CuPt-ordered Ga2AsP (R3m) (at 300 K) was studied in r2SCAN, where its median mean free path of heat-carrying phonons equals 340 nm, its κ-weighted median phonon speed equals 2.9 km/s and its median heat-carrier lifetime equals 110 ps. Within r²SCAN+rVV10, CuCrP2S6 (P21/c) (at 600 K) is found to have a median mean free path of heat-carrying phonons of 26 nm, a κ-weighted median phonon speed of 2.9 km/s and a median heat-carrier lifetime of 8.7 ps. inverse perovskite Sc3InN (T/K = 300) was studied in r2SCAN, where its median mean free path of heat-carrying phonons equals 33 nm, its κ-weighted median phonon speed equals 2.5 km/s and its median heat-carrier lifetime equals 14 ps. Ba2InBiO (barium indium bismuth oxide) (P2_1/m) (T/K = 300) was studied in r²SCAN+rVV10, where its median mean free path of heat-carrying phonons equals 25 nm, its κ-weighted median phonon speed equals 1.6 km/s and its median heat-carrier lifetime equals 16 ps. orthorhombic perovskite sodium magnesium hydride (T/K = 300) was studied in r2SCAN, where its median mean free path of heat-carrying phonons equals 46 nm, its κ-weighted median phonon speed equals 4.0 km/s and its median heat-carrier lifetime equals 8.7 ps. Within r2SCAN, PbSb2O6-type strontium metaantimonate (T/K = 300) is found to have a median mean free path of heat-carrying phonons of 37 nm, a κ-weighted median phonon speed of 2.7 km/s and a median heat-carrier lifetime of 14 ps. Within r²SCAN+rVV10, manganese selenophosphate (MnPSe3) (R-3) (T/K = 600) is found to have a median mean free path of heat-carrying phonons of 18 nm, a κ-weighted median phonon speed of 2.3 km/s and a median heat-carrier lifetime of 6.2 ps. Ca2BiVO6 (calcium bismuth vanadium oxide) (Cmc2_1) (T/K = 300) was studied in r2SCAN, where its median mean free path of heat-carrying phonons equals 16 nm, its κ-weighted median phonon speed equals 2.4 km/s and its median heat-carrier lifetime equals 6.4 ps. Sr3HoRhO6 (strontium holmium rhodium oxide) (R-3c) (T/K = 300) was studied in r2SCAN, where its median mean free path of heat-carrying phonons equals 30 nm, its κ-weighted median phonon speed equals 2.9 km/s and its median heat-carrier lifetime equals 8.5 ps. molybdenum mononitride (MoN) (P6_3/mmc) (T/K = 600) was studied in r2SCAN, where its median mean free path of heat-carrying phonons equals 13 nm, its κ-weighted median phonon speed equals 3.4 km/s and its median heat-carrier lifetime equals 4.0 ps. Within r2SCAN, BaCuTiS3 (barium copper titanium sulfide) (Cmcm) (T/K = 300) is found to have a median mean free path of heat-carrying phonons of 21 nm, a κ-weighted median phonon speed of 2.4 km/s and a median heat-carrier lifetime of 9.0 ps. Within r²SCAN+rVV10, MnMoSe4 (manganese molybdenum selenide) (P-6m2) (T/K = 300) is found to have a median mean free path of heat-carrying phonons of 120 nm, a κ-weighted median phonon speed of 2.6 km/s and a median heat-carrier lifetime of 36 ps. Within r²SCAN+U, Ba2 O9 P2 V1 (C2/c) (T/K = 300) is found to have a median mean free path of heat-carrying phonons of 5.6 nm, a κ-weighted median phonon speed of 2.2 km/s and a median heat-carrier lifetime of 2.6 ps. Ba1 Ge1 O6 Te1 (P-6c2) (T/K = 300) was studied in r2SCAN, where its median mean free path of heat-carrying phonons equals 36 nm, its κ-weighted median phonon speed equals 2.7 km/s and its median heat-carrier lifetime equals 16 ps. quartz-type BAsO4 (P3121) (at 300 K) was studied in r2SCAN, where its median mean free path of heat-carrying phonons equals 89 nm, its κ-weighted median phonon speed equals 3.8 km/s and its median heat-carrier lifetime equals 16 ps. Mg2VO3 (Immm) (at 600 K) was studied in r²SCAN+U, where its median mean free path of heat-carrying phonons equals 21 nm, its κ-weighted median phonon speed equals 5.0 km/s and its median heat-carrier lifetime equals 4.1 ps. Within r2SCAN, SrAuF4 (I4/mcm) (at 300 K) is found to have a median mean free path of heat-carrying phonons of 35 nm, a κ-weighted median phonon speed of 1.9 km/s and a median heat-carrier lifetime of 16 ps. Sr2CuO2Cl2 (I4/mmm) (at 600 K) was studied in r2SCAN, where its median mean free path of heat-carrying phonons equals 6.5 nm, its κ-weighted median phonon speed equals 2.8 km/s and its median heat-carrier lifetime equals 2.3 ps. tellurium(VI) oxide (TeO3) (R-3c) (T/K = 300) was studied in r2SCAN, where its median mean free path of heat-carrying phonons equals 100 nm, its κ-weighted median phonon speed equals 4.9 km/s and its median heat-carrier lifetime equals 21 ps. AuAl5Te8 (gold aluminum telluride) (P-42m) (T/K = 600) was studied in r²SCAN+rVV10, where its median mean free path of heat-carrying phonons equals 3.7 nm, its κ-weighted median phonon speed equals 1.2 km/s and its median heat-carrier lifetime equals 3.3 ps. LiPr2OsO6 (lithium praseodymium osmium oxide) (P2_1/c) (T/K = 300) was studied in r2SCAN, where its median mean free path of heat-carrying phonons equals 36 nm, its κ-weighted median phonon speed equals 2.7 km/s and its median heat-carrier lifetime equals 11 ps. Within r2SCAN, LaBiAl2O6 (lanthanum bismuth aluminum oxide) (Imm2) (T/K = 600) is found to have a median mean free path of heat-carrying phonons of 0.93 nm, a κ-weighted median phonon speed of 3.0 km/s and a median heat-carrier lifetime of 0.36 ps. CrWO3 (chromium tungsten oxide) (P2_1/c) (T/K = 300) was studied in r²SCAN+U, where its median mean free path of heat-carrying phonons equals 61 nm, its κ-weighted median phonon speed equals 3.0 km/s and its median heat-carrier lifetime equals 17 ps. NiGaCr4S8 (nickel gallium chromium sulfide) (F-43m) (T/K = 600) was studied in r2SCAN, where its median mean free path of heat-carrying phonons equals 51 nm, its κ-weighted median phonon speed equals 3.3 km/s and its median heat-carrier lifetime equals 12 ps.